Calculated properties

Q: What does HSE06 give for a neutral Mn-site vacancy (V_Mn) in a sheet of MnTeMoO6 (simulation box of 36 atoms)?
A: The calculated widest gap near the Fermi level is 2.127 eV, the calculated gap between filled and empty levels is 2.127 eV, the net spin moment of the cell is 13 μB and the largest spin moment on one atom is 4.344 μB.

Task: estimate the HSE06 result for the (010) surface of BaMgO2 (space group Pnma) (5.2 Å film).
Answer: ionization energy 4.55 eV

Task: estimate the vdW-DF-cx result for Pd incorporated on the Mg sublattice (Pd_Mg) in magnesium aluminum oxide MgAl2O4 (space group I4_1/amd) (1 out of 4) (remark: doubtful: it includes the strain energy of another functional's geometry).
Answer: substitution energy 7.28 eV

Q: What does PBEsol give for a (101) film of PtGaSi (about 10 Å thick (on the ordered crystal's own axes), with In for the outermost Ga) (remark: doubtful)?
A: The density of states within about 0.2 eV of the Fermi level is 0.458 states/eV per atom.

Task: estimate the rev-vdW-DF2 result for the (0001) surface of MnIr2Al4 intermetallic (space group R-3m) (6.7 Å slab) (remark: doubtful).
Answer: net moment 0.44 μB/atom

Q: What does optB88-vdW give for Se incorporated on the Te sublattice (Se_Te) in lanthanum iridium telluride La6IrTe2 (space group P31m) (1 out of 6)?
A: The density of states within about 0.4 eV of the Fermi level is 1.089 states/eV per atom.

Q: What does HSE06 give for Zn incorporated on the Al sublattice (Zn_Al) in MoAl intermetallic (space group Fd-3m) (1 out of 16)?
A: The substitution energy is 0.95 eV.

Task: estimate the r²SCAN result for vanadium incorporated on the W sublattice in wurtzite-derived Zn3WN4 (1 out of 4).
Answer: lattice constant a 6.478 Å, lattice constant b 5.608 Å, lattice constant c 5.294 Å, mean distance from the doped site to its 4 nearest neighbours 1.817 Å and change in volume per atom -1.303 %

Task: estimate the r²SCAN result for N incorporated on the O sublattice (N_O) (next to 1 W) in hexagonal WO3 (space group P6_3/mcm) (1 out of 18) (remark: doubtful).
Answer: substitution energy 4.96 eV

Task: estimate the r²SCAN result for the (110) surface of Zr3Au (space group P4/mmm) (4.5 Å film).
Answer: work function 3.95 eV

Q: What does SevenNet-0 (machine-learned potential) give for TaV3Pt4 intermetallic (space group Fmm2)?
A: The energy of formation is -0.62 eV/atom.

Q: What does r²SCAN give for a neutral Se-on-Te antisite in SrAl2Se2Te2 (space group Cccm) (28-atom cell)?
A: The largest shift of a host atom is 0.170 Å.

Q: What does rev-vdW-DF2 give for the barium strontium copper oxide BaSrCu3O5 (space group Amm2) (remark: doubtful: it includes the strain energy of another functional's geometry)?
A: The energy of mixing from Sr2Cu3O5 and Ba2Cu3O5 in the Cmmm structure is 11.99 meV/atom.

Task: estimate the HISS result for a neutral Al-site vacancy (V_Al) in W5MoAl2 intermetallic (space group P-4m2) (simulation box of 32 atoms).
Answer: density of states within about 0.4 eV of the Fermi level 0.277 states/eV per atom

Q: What does r²SCAN give for Ti7Sn4 (space group R-3m)?
A: The density of states within about 0.4 eV of the Fermi level is 0.960 states/eV per atom.

Q: What does PBEsol give for the (100) surface of Cu2Ge3O8 (space group C2/m) (14.4 Å slab) (remark: not the ground state)?
A: The largest spin moment on one atom is 0.646 μB.

Task: estimate the rev-vdW-DF2 result for the (100) surface of Ba2Y2Bi2S (space group I4/mmm) (12.9 Å film).
Answer: density of states within about 0.2 eV of the Fermi level 0.935 states/eV per atom

Task: estimate the r²SCAN+rVV10 result for the (0001) surface of CrRu3 (space group P63/mmc) (10.6 Å film) (remark: doubtful: the cells may be in different spin or electronic states, so their differences needn't come from the stated change).
Answer: work function 4.79 eV

Task: estimate the MVS result for a (001) thin film of Ba2PdGa2 intermetallic (roughly 11 angstroms thick, using the ordered phase's crystallographic axes, outermost gallium atoms replaced by indium).
Answer: density of states within about 0.2 eV of the Fermi level 0.857 states/eV per atom

Task: estimate the r²SCAN result for As incorporated on the S sublattice (As_S) in silver copper tin sulfide Ag2CuSnS4 (space group I-4) (6.25% As substitution).
Answer: lattice constant a 5.712 Å, lattice constant c 10.94 Å, mean distance from the doped site to its 4 nearest neighbours 2.516 Å and change in volume per atom 0.574 %

Q: What does SevenNet-l3i5 (machine-learned potential) give for ZrTi2Fe3 (space group P4/mmm)?
A: The lowest optical phonon at the zone centre (negative if imaginary) is 92.62 cm⁻¹.

Q: What does r²SCAN give for Zn2CuAg12 intermetallic (space group Immm)?
A: The volume is 16.5 Å³/atom.

Q: What does PBEsol give for the (100) surface of barium bismuth iodide Ba4BiI5 (space group Immm) (5.2 Å slab)?
A: The electron affinity is 2.21 eV.

Task: estimate the r²SCAN result for neutral O at an interstitial site (O_i) in Pd2CuAl3 intermetallic (space group P-3m1) (36-atom cell, μ_i = μ_i(pure element)) (remark: doubtful: it includes the strain energy of another functional's geometry).
Answer: defect formation energy -1.46 eV